First-principles data

Task: estimate the r2SCAN+rVV10 result for SiH3Cl on a (2×2)-O overlayer at hcp hollows on Ru(0001), θ_O = 1/4 ML (molecular adsorption, coverage 0.99 nm⁻²) (remark: at best metastable, as a reacted form is lower in r2SCAN+rVV10).
Answer: shortest interfacial Cl-Ru bond, adsorbate Cl to substrate Ru 2.57 Å, largest change in silicon-chlorine bond length on adsorption 0.055 Å and largest change in silicon-hydrogen bond length on adsorption -0.004 Å